{"compound": "O_ads on (110)-oriented W", "method": "RPA (GPAW)", "E_ads(O) from 1/2 to 1 ML [eV]": -3.65}